First-principles data

Crystal	Symmetry	Functional	Remark	Energy of mixing from CdHgSe2 and CdZnSe2 in the Pmn21 structure [meV/atom]
Cd4ZnHg3Se8	Cm	PBE	-	4.240
Cd2ZnHgSe4	Pc	r²SCAN	doubtful: it includes the strain energy of another functional's geometry	4.973